In3GaP3Bi (Pmm2) was studied in r2SCAN meta-GGA, where its average volume per atom equals 27 A^3/atom.
MgAl2TiO6 (R3) (-3.6% uniaxial strain along [0001], other dimensions held) was studied in GGA-PBEsol (remark: without LO-TO splitting), where its ω_max(Γ) equals 739 cm⁻¹.